1. Bi3Sb3Se8S, two-dimensional (2D) nanosheet: PBE+D3(BJ) (remark: doubtful: it includes the strain energy of another functional's geometry) mixing enthalpy ΔH_mix with respect to BiSbS3 and BiSbSe3 in the same 2D structure -3.423 meV/atom
2. Bi3Sb3Se5S4, two-dimensional (2D) nanosheet: LAK (remark: doubtful: it includes the strain energy of another functional's geometry) mixing enthalpy ΔH_mix with respect to BiSbS3 and BiSbSe3 in the same 2D structure -1.329 meV/atom